First-principles data

octafluorocyclobutane adsorbed on bare cubic TaN(100), distorted (coverage 0.65 per nm², reacted: split into C4F6 (on Ta) and 2 × F (on Ta), 2 C-F bonds opened) was studied in r²SCAN+rVV10 (remark: the thin slab distorts; the surface is metastable, as it has a lower form), where its E_ads,nl (nonlocal dispersion part of the adsorption energy) equals -0.48 eV.

Within r²SCAN+rVV10, CF2 adsorbed on fluorinated bixbyite In2O3(111) with 3.4 bridging F per nm² (not dissociated, surface concentration 0.56E14 cm-2) (remark: electrons probably enter the slab's conduction band, so it's sensitive to the cell and method; at best metastable, as a reacted form is lower in r2SCAN+rVV10; a bond of the surface opens) is found to have an E_ads,nl (nonlocal dispersion part of the adsorption energy) of -0.22 eV, a ΔZPVE upon adsorption of 0.14 eV and a highest adsorbate harmonic frequency of 1281 cm-1.

Within r²SCAN+rVV10, AlMe2Cl adsorbed on bare β-Si3N4(10-10) (coverage 0.76 per nm², reacted: split into AlCH3 (on N), CH3 (on Si) and Cl (on Si), 1 Al-C and 1 Al-Cl bonds opened) is found to have an E_ads,nl (nonlocal dispersion part of the adsorption energy) of -0.33 eV.